DFT results

## scheelite-type zirconium germanate
DD-RSH-CAM with spin-orbit coupling results
calculated minimum direct energy gap less the fundamental gap with the dielectric-dependent range-separated hybrid DD-RSH-CAM: 0.18 eV

## Ta3N5 (Cmcm)
DD-RSH-CAM with spin-orbit coupling results
calculated minimum direct energy gap less the fundamental gap with the dielectric-dependent range-separated hybrid DD-RSH-CAM: 0.22 eV

## CuCd₂InS₄ (I4̄2m, No. 121)
DD-RSH-CAM with spin-orbit coupling results
calculated minimum direct energy gap less the fundamental gap with the dielectric-dependent range-separated hybrid DD-RSH-CAM: 0.00 eV

## CaZnTeSe (R3m, No. 160)
DD-RSH-CAM with spin-orbit coupling results
calculated minimum direct energy gap less the fundamental gap with the dielectric-dependent range-separated hybrid DD-RSH-CAM: 0.03 eV

## ZnAlON (Pmn2₁, No. 31)
DD-RSH-CAM with spin-orbit coupling results
calculated minimum direct energy gap less the fundamental gap with the dielectric-dependent range-separated hybrid DD-RSH-CAM: 0.00 eV

## rhombohedral Al4C3 (R-3m)
DD-RSH-CAM results
calculated minimum direct energy gap less the fundamental gap with the dielectric-dependent range-separated hybrid DD-RSH-CAM: 0.74 eV

## Zn₅Te₄S (P3m1, No. 156)
DD-RSH-CAM with spin-orbit coupling results
calculated minimum direct energy gap less the fundamental gap with the dielectric-dependent range-separated hybrid DD-RSH-CAM: 0.00 eV

## CaYAlSiO6 (Pc)
DD-RSH-CAM with spin-orbit coupling results
calculated minimum direct energy gap less the fundamental gap with the dielectric-dependent range-separated hybrid DD-RSH-CAM: 0.02 eV

## Mg2ZnSeS2 (Cmc21)
DD-RSH-CAM with spin-orbit coupling results
calculated minimum direct energy gap less the fundamental gap with the dielectric-dependent range-separated hybrid DD-RSH-CAM: 0.00 eV

## magnesium orthogermanate (C2/m, No. 12)
DD-RSH-CAM with spin-orbit coupling results
calculated minimum direct energy gap less the fundamental gap with the dielectric-dependent range-separated hybrid DD-RSH-CAM: 0.28 eV

## Ba₃Al₃N₅ (P1̄, No. 2)
DD-RSH-CAM with spin-orbit coupling results
calculated minimum direct energy gap less the fundamental gap with the dielectric-dependent range-separated hybrid DD-RSH-CAM: 0.14 eV

## TiGeO4 (Cmmm)
DD-RSH-CAM with spin-orbit coupling results
calculated minimum direct energy gap less the fundamental gap with the dielectric-dependent range-separated hybrid DD-RSH-CAM: 0.00 eV